Calculations on C16H6Cl2N4 (space group P21/c) (under 3 GPa pressure) with r²SCAN+D3(BJ) yield a lattice constant a of 3.462 angstrom, a b-axis length of 18.38 angstrom, a unit cell dimension c of 8.853 angstrom, a ρ of 1.988 g/cc, an average nearest-neighbor distance of 1.250 angstrom and a shortest C nearest-neighbour distance of 1.079 angstrom.
Calculations on VWRh10 (space group Imm2) with DFT-r2SCAN yield an electronic density of states near the Fermi level (within about 0.4 eV) of 1.028 states/eV per atom.
Calculations on MnFeSn (space group Pnma) (-1.2% (001) biaxial strain) with DFT-HSE06 yield an electronic density of states near the Fermi level (within about 0.4 eV) of 0.316 states/eV per atom, a spin polarisation near the Fermi level of -22.50 % and a highest spin magnetic moment among all atomic sites of 3.800 Bohr magnetons.
Calculations on scheelite-type barium tungsten oxide (space group I41/a) (sheared by +4.5% between the [001] and [110] axes) with DFT-HSE06 yield a theoretical direct band gap of 6.372 eV, an energy difference ΔE with respect to the unstrained lattice of 2.972 meV/atom and a σ_shear of 1.215 GPa.
Calculations on Lu3HfN4 (space group Cmmm) with DFT-HSE06 yield a theoretical E_gap of 0.00 eV.
Calculations on HgI (mercury(I) iodide) (space group I4/mmm) with HSE06+D3 yield a lattice constant a of 5.048 angstrom, a unit cell dimension c of 11.70 angstrom, a ρ of 7.296 g/cc, an average nearest-neighbor distance of 2.679 angstrom, a shortest Hg nearest-neighbour distance of 2.624 angstrom and a d_max from Hg to its first coordination shell of 2.733 angstrom. When it is measured, a = 4.924, c = 11.633 Å (Hg2Cl2 type) and the density is 7.7 g/cm³ (tetragonal, 298 K).
With DFT-r2SCAN, we obtain for pyrochlore Y2V2O7 (under 6 GPa pressure) a net magnetic moment μ of 0.18 μB per atom.
Calculations on Cs2LiCoI6 (space group P-3m1) with DFT-HSE06 (remark: doubtful: it includes the strain energy of another functional's geometry) yield a heat of formation of -1.11 eV atom⁻¹.